Calculated properties

crystal, space group, case, method, remark, mean electron effective mass [electron masses]
ZnGeO3 ilmenite, -, -, DFT (PBEsol), -, 0.23
Ga4AlB3As8, Pmm2, -, TASK, -, 0.23
PtSSe, P63mc, on the lattice of HfSSe, rev-vdW-DF2, -, 0.31
triclinic C20H20S2, P-1, at 2 GPa, HSE06+D3(BJ), doubtful, 2.17